Simulation summary

According to DD-r2SCAN, the Co_{i}-Zn_{Si} associate in Si (M_tot = 1 μ_B at q = 0, M_tot = 2 μ_B at q = -1) (remark: the spin is unsure; such values missed their lab check) has an emission bandwidth at 0 K for electron capture by a center of charge 0 of 0.12 eV. At the DD-r2SCAN level, the H_{i}-W_{Hf} associate in monoclinic HfO2 (N↑ − N↓ equivalent to 2 μB at q = -1 and 1 μB at q = -2, higher-lying local minimum at q = -1) (remark: the host also self-traps holes; such values missed their lab check) shows a luminescence band width at 0 K for capture of a hole by the defect with charge -2 of 0.51 eV. At the DD-r2SCAN level, the V_{Si}-Mg_{Si} associate in 4H-SiC (Si(k) and Si(k) sites, total magnetization 0 μ_B (q = 0) and 1 μ_B (q = -1), metastable structure at q = 0) (remark: the same atoms are lower as another defect; may be a broken-symmetry spin state; such values missed their lab check) shows an emission bandwidth at 0 K for electron capture by a center of charge 0 of 0.41 eV and a luminescence band width at 0 K for capture of a hole by the defect with charge -1 of 0.33 eV. At the hybrid DFT (HSE06) level, the V_{Al}-Si_{Al} associate in AlN (N↑ − N↓ equivalent to 1 μB at q = -1 and 0 μB at q = -2, higher-lying local minimum at q = -1) (remark: such values missed their lab check) shows an emission bandwidth at 0 K for electron capture by a center of charge -1 of 0.57 eV.